Formula	Symmetry	Case	Theory	Remark	Substitutional energy [eV]
In8PAs3Sb4	Pmm2, orthorhombic	Sn substitutional on In (site 8 of 8), 1-in-16 replacement	HSE06	doubtful: it includes the strain energy of another functional's geometry	1.05
stannite Cu2ZnGeS4	-	Si substitutional on Cu, 1-in-10 replacement	PET-OMat-S (machine-learned potential)	-	2.32